Calculated properties

Q: What does PBEsol give for Fe4TeSO12 in #65?
A: The enthalpy of formation is -1.12 eV per atom.

Task: estimate the r2SCAN+D3(BJ)-ATM result for ZnIn2SnO6 in #187.
Answer: calculated VBM–CBM gap 0.00 eV

Q: What does LDA give for an ultrathin sheet of Cd2AsI (at the lattice parameters of Cd2AsBr) (remark: doubtful)?
A: The valence band maximum below the vacuum level is 4.13 eV.

Task: estimate the r2SCAN result for Pb2SSe in #166 (remark: doubtful: it includes the strain energy of another functional's geometry).
Answer: enthalpy of formation -0.67 eV per atom

Task: estimate the CHGNet 0.3.0 (machine-learned potential) result for CuFeV4O12 in #2 (under uniaxial strain of +0.5% in the [100] direction).
Answer: V/N 13.4 Å3/atom

Q: What does PBEsol+D3(BJ) give for CaC2-type barium peroxide ([001], [100] shear strain component = +5.4%)?
A: The electron effective mass m* is 0.56 m0.

Task: estimate the optB88-vdW result for Au2Ge in #194 (at the lattice parameters of Au2In).
Answer: density of states N(E) averaged over approximately EF ± 0.2 eV 0.302 states/eV per atom

Q: What does PBEsol give for Pb2HfRuO6 in Fm-3m (+1.5% uniaxial strain along [110])?
A: The V/N is 13.0 Å3/atom.

Q: What does PBEsol give for AgLi2F3 in #139?
A: The electron effective mass m* is 0.68 m0.

Task: estimate the MS2 result for BaCaZr2O6 in #121.
Answer: electron effective mass m* 0.97 m0

Task: estimate the PBE+D3(BJ) result for W3TiS6Se2 in #156.
Answer: density of states N(E) averaged over approximately EF ± 0.4 eV 0.169 states/eV per atom

Task: estimate the PET-MAD-S 1.6 (machine-learned potential) result for Sr2Cu3InO7 in #47 (under uniaxial strain of +2% in the [001] direction).
Answer: V/N 12.3 Å3/atom

Q: What does PBEsol give for HZO in #115 ([001], [110] shear strain component = +1.5%)?
A: The calculated VBM–CBM gap is 4.22 eV.

Task: estimate the PBEsol result for Mn3Sn in #194 ((0001) plane strained biaxially by +1%, remaining dimensions unchanged).
Answer: magnetic moment 1.27 Bohr magnetons per atom

Task: estimate the rev-vdW-DF2 result for AgWP2Se6 in C2.
Answer: density of states N(E) averaged over approximately EF ± 0.2 eV 0.531 states/eV per atom

Q: What does PBE+U give for Na3Mn2O4 in #70?
A: The cell parameter a is 5.923 angstrom, the b-axis length is 11.26 angstrom and the lattice parameter c is 15.69 angstrom.